r2SCAN+rVV10 gives B2 Cd1 O6 Pt1 (R-3, rhombohedral) (gap: HSE06, wavelength: 589, thickness: 500) a calculated Kane energy of the transition across the least direct gap of 0.03 eV. r2SCAN+U gives Cu1 K1 Mn2 O6 (C2/m, monoclinic) (gap: HSE06, wavelength: 589, thickness: 500) a calculated Kane energy of the transition across the least direct gap of 0.07 eV. DFT-r2SCAN predicts that fresnoite (Ba2TiSi2O8) (gap: G0W0, wavelength: 589, thickness: 500) has a calculated Kane energy of the transition across the least direct gap of 0.08 eV. DFT-r2SCAN predicts that In2 Se3 (Cc, monoclinic) (gap: G0W0, wavelength: 589, thickness: 500) has a calculated Kane energy of the transition across the least direct gap of 1.89 eV. r2SCAN+rVV10 gives Br6 In2 Ti1 (P4/mnc, tetragonal) (gap: HSE06, wavelength: 589, thickness: 500) a calculated Kane energy of the transition across the least direct gap of 0.10 eV. r2SCAN+rVV10 predicts that ottemannite Sn2S3 (Pnma) (gap: HSE06, wavelength: 589, thickness: 500) has a calculated Kane energy of the transition across the least direct gap of 0.13 eV. r2SCAN+rVV10 gives zinc-blende MgSe (F-43m) (gap: G0W0, wavelength: 589, thickness: 500) a calculated Kane energy of the transition across the least direct gap of 12.56 eV. r2SCAN+rVV10 gives Ca1 I3 Tl1 (Cmcm, orthorhombic) (gap: HSE06, wavelength: 589, thickness: 500) a calculated Kane energy of the transition across the least direct gap of 0.54 eV. r2SCAN+rVV10 predicts that tetragonal CsAuI3 perovskite (I4/mmm) (gap: HSE06, wavelength: 589, thickness: 500) has a calculated Kane energy of the transition across the least direct gap of 3.41 eV. DFT-r2SCAN predicts that Eu2 O4 Si1 (C2/m, monoclinic) (gap: HSE06, wavelength: 589, thickness: 500) has a calculated Kane energy of the transition across the least direct gap of 0.03 eV. r2SCAN+rVV10 gives Cl6 Cs1 V1 (R-3m, rhombohedral) (gap: HSE06, wavelength: 577, thickness: 500) a calculated Kane energy of the transition across the least direct gap of 0.00 eV. r2SCAN+rVV10 predicts that Br7 K1 Pd3 (R3, rhombohedral) (gap: HSE06, wavelength: 589, thickness: 500) has a calculated Kane energy of the transition across the least direct gap of 0.22 eV.